First-principles data

orthorhombic nickel palladium germanide NiPdGe2 [Pmn21, no. 31]; DFT-r2SCAN; DOS near EF (about ±0.2 eV): 0.267 states/eV per atom
Ru, (0001) film, about 9 Å thick, with Rh for the outermost Ru; PBEsol+SOC; DOS near EF (about ±0.2 eV): 1.260 states/eV per atom
Si3C [P3m1], (11-20) surface, 6.8 Å film; DFT-PBE; surface energy σ: 0.63 J m⁻²
cobalt silicide CoSi2, thin (110)-oriented layer, about 10 Å thick, with Mo for the outermost Co; DFT-PBEsol; electron work function: 4.88 eV
zinc-blende GaAs [F-43m], (110) surface, 10.0 Å film; DFT (LDA); theoretical smallest valence-to-conduction band gap at the same k-point: 0.926 eV [experiment: bulk GaAs (cubic, F-43m): band gap = 1.4 eV (298 K)]
δ-MoN [P63mc, no. 186]; DFT-PBEsol; lattice parameter a: 5.683 Å; cell length c: 5.609 Å [experiment: a = 5.725, c = 5.608 Å (hexagonal, superstructure cell with doubled axes)]
IrPdGe [P4/nmm], Ga substituting for Ge, 1 in 8; DFT-PBE; substitution energy E_sub: 0.21 eV
Li2TaNbS6 [R3], neutral Nb-on-Li antisite (site 2 of 2), 30-atom cell; HSEsol (remark: doubtful); theoretical width of the largest electronic gap close to EF: 0.413 eV; net magnetic moment of the simulation cell (spin only): 0.500 μB; largest on-site spin moment: 0.437 μB
rhombohedral GeP3 (10-11) [R-3m, no. 166], 5.1 Å film; DFT-PBE; electron work function: 4.11 eV
YScGaN3 [P3m1], C substituting for N (next to 3 Ga and 3 Y), under -3% of biaxial strain in the (0001) plane, 1 in 12; DFT-PBE (remark: doubtful: the moment doesn't fit the electron count, so bands are partly filled on this k-mesh); net magnetic moment of the simulation cell (spin only): 0.789 μB; largest on-site spin moment: 0.234 μB
Ti2ZrCN2 [I4mm], S substituting for N (next to 2 Ti and 4 Zr), 1 in 10; DFT-r2SCAN; DOS near EF (about ±0.4 eV): 0.321 states/eV per atom
hexagonal LiCo2 intermetallic [P63/mmc, no. 194], neutral Li-on-Co antisite (LiCo) (site 1 of 2), 36-atom cell; DFT-PBEsol; average outward breathing displacement of the defect's nearest neighbours: 0.051 Å; largest atomic shift in the host crystal: 0.068 Å